Calculated properties

The (110) surface of YAu8Al2 [C2/m] (12.1 Å film) was studied in r2SCAN+D3(BJ)-ATM, where its density of states within about 0.2 eV of the Fermi level equals 0.326 states/eV per atom.
The (010) surface of Sc2Ni2Zn [Immm] (7.7 Å film) was studied in PBEsol, where its density of states within about 0.2 eV of the Fermi level equals 0.957 states/eV per atom.
Within PBEsol, NbW$_{3}$Mo$_{2}$ (001) [Imma] (9.0 Å thick) is found to have a density of states within about 0.2 eV of the Fermi level of 0.687 states/eV per atom.
Ta$_{4}$Rh$_{5}$In (110) [P4/mmm] (6.1 Å thick) was studied in HSE06, where its density of states within about 0.2 eV of the Fermi level equals 0.536 states/eV per atom.
CuZnAs (110) [F-43m] (10.1 Å thick) was studied in r2SCAN, where its density of states within about 0.2 eV of the Fermi level equals 0.206 states/eV per atom.
Within HSE12s, the (10-10) surface of ScHf2Rh4Zn [R-3m] (3.9 Å film) is found to have a density of states within about 0.2 eV of the Fermi level of 0.433 states/eV per atom.
Within PBEsol, La$_{2}$GaTe (001) [Cmcm] (4.4 Å thick) is found to have a density of states within about 0.2 eV of the Fermi level of 0.838 states/eV per atom.
NiCu2 [P-3m1] was studied in r2SCAN+rVV10, where its density of states within about 0.2 eV of the Fermi level equals 0.560 states/eV per atom and its mean Fermi velocity equals 5.036 10⁵ m/s.
L21 TiPd$_{2}$In (110) (4.5 Å thick) was studied in HISS+SOC, where its density of states within about 0.2 eV of the Fermi level equals 0.524 states/eV per atom.
Within LDA, YCu$_{3}$P$_{2}$ (11-20) [P-3m1] (7.9 Å thick) is found to have a density of states within about 0.2 eV of the Fermi level of 0.120 states/eV per atom.
Within r2SCAN+rVV10, the (001) surface of Ta3WMo8 [Immm] (14.3 Å film) is found to have a density of states within about 0.2 eV of the Fermi level of 0.648 states/eV per atom.
Within r2SCAN, the (11-20) surface of Sc2AsSe [R-3m] (9.5 Å film) is found to have a density of states within about 0.2 eV of the Fermi level of 0.487 states/eV per atom.
Within HSE06, Ti$_{5}$Pd (110) [P4/mmm] (6.1 Å thick) is found to have a density of states within about 0.2 eV of the Fermi level of 0.837 states/eV per atom.
A (100) film of CaPdNiP2 (about 8 Å thick) was studied in r2SCAN, where its density of states within about 0.2 eV of the Fermi level equals 0.403 states/eV per atom.
CoPt$_{2}$Ni (100) [I4/mmm] (5.7 Å thick) was studied in r2SCAN, where its density of states within about 0.2 eV of the Fermi level equals 0.741 states/eV per atom, its spin polarisation near the Fermi level equals -58.51 % and its largest spin moment on one atom equals 2.298 μB.
Within r2SCAN, a (101)-cut slab of TaCu (approx. thickness: 10 Å, orientation: {221} (parent cubic basis), substitution: Ag for outermost Cu) is found to have a density of states within about 0.2 eV of the Fermi level of 0.745 states/eV per atom.
La$_{3}$RuIn (10-10) [P6$_{3}$/mmc] (6.5 Å thick) was studied in BLYP, where its density of states within about 0.2 eV of the Fermi level equals 1.179 states/eV per atom.
Within r2SCAN+SOC, RuCuAl$_{2}$ (110) [Fm-3m] (6.3 Å thick) is found to have a density of states within about 0.2 eV of the Fermi level of 0.411 states/eV per atom.
Ni$_{5}$Zn$_{2}$As (100) [I4/mmm] (9.0 Å thick) was studied in PBEsol, where its density of states within about 0.2 eV of the Fermi level equals 0.863 states/eV per atom.
Within HISS, CoCu$_{4}$Al$_{5}$ [C2/m] is found to have a density of states within about 0.2 eV of the Fermi level of 0.235 states/eV per atom.
Within r2SCAN+D3(BJ)-ATM+SOC, Ba$_{2}$SrCa (110) [P4mm] (6.8 Å thick) (remark: doubtful) is found to have a density of states within about 0.2 eV of the Fermi level of 1.498 states/eV per atom.
Within HSE06, a (10-10)-cut slab of CaLa$_{2}$Te$_{3}$ (~12 Å slab cut parallel to the {211} planes of the cubic parent structure) is found to have a density of states within about 0.2 eV of the Fermi level of 0.588 states/eV per atom.
Within r2SCAN, CaCu$_{3}$ [R-3m] is found to have a density of states within about 0.2 eV of the Fermi level of 0.379 states/eV per atom and a mean Fermi velocity of 7.485 10⁵ m/s.
Within r2SCAN, a (110) film of Ti3Co2Cu (about 8 Å thick, with Ru for the outermost Co) is found to have a density of states within about 0.2 eV of the Fermi level of 0.751 states/eV per atom.
A (001)-cut slab of La$_{2}$Rh$_{2}$Zn (thickness ≈ 12 Å, indices referred to the ordered cell) was studied in LDA, where its density of states within about 0.2 eV of the Fermi level equals 0.643 states/eV per atom.
The (001) surface of U2RhC2 [I4/mmm] (12.3 Å film) was studied in PBEsol+SOC, where its density of states within about 0.2 eV of the Fermi level equals 2.058 states/eV per atom, its largest spin moment on one atom equals 1.014 μB and its largest orbital moment on one atom, in size equals 1.172 μB.
Zr$_{2}$NiAsP [P6$_{3}$/mmc] was studied in PBEsol, where its density of states within about 0.2 eV of the Fermi level equals 0.182 states/eV per atom, its shear modulus (Hill average) equals 85.36 GPa, its Young's modulus (Hill average) equals 218.1 GPa, its elastic constant C11 equals 287.0 GPa, its elastic constant C12 equals 116.2 GPa and its elastic constant C13 equals 122.6 GPa.
The (110) surface of ZrAg2In [Fm-3m] (9.5 Å film) was studied in rev-vdW-DF2, where its density of states within about 0.2 eV of the Fermi level equals 0.672 states/eV per atom.
The (110) surface of MgPt2Al [P4/mmm] (8.2 Å film) was studied in r2SCAN, where its density of states within about 0.2 eV of the Fermi level equals 0.385 states/eV per atom.
Within PBEsol, Y$_{6}$AsSe$_{5}$ (010) [C2/m] (6.0 Å thick) (remark: doubtful) is found to have a density of states within about 0.2 eV of the Fermi level of 0.483 states/eV per atom.
MgScCu$_{2}$Ga$_{2}$ (11-20) [P-3m1] (4.2 Å thick) was studied in LDA, where its density of states within about 0.2 eV of the Fermi level equals 0.659 states/eV per atom.
Within r2SCAN+D3(BJ), a sheet of NbNi2Te2Se [P21/m] (1 layer) is found to have a density of states within about 0.2 eV of the Fermi level of 0.413 states/eV per atom.